Simulation summary

formula & space group & case & functional & calculated E$_{gap}$ [eV] \\
\hline
BaSrZr2O6 & Imm2 & at 4 GPa & HSE06@PBE & 5.42 \\
trigonal AlBNP & P3m1 & - & DFT-PBEsol & 1.12 \\
K4PbO4 & P-1 & at 1.5 GPa & DFT-PBE & 1.88 \\
Mo$_{2}$SeS$_{3}$ & - & 2D sheet, strained +0.8% along both in-plane axes & DFT (LDA) & 1.69 \\
tetragonal Na$_{2}$K$_{2}$OBr$_{2}$ & I4/mmm & - & HSE06@PBE & 2.70 \\
Ga₄TeSeS₂ & P3m1 & - & GW (G0W0 from PBE) & 1.29 \\
trigonal ZrHf$_{2}$O$_{6}$ & P-3m1 & - & HSE06@PBE & 5.53 \\
Ru3Ir & Imm2 & - & DFT (LDA) & 0.00 \\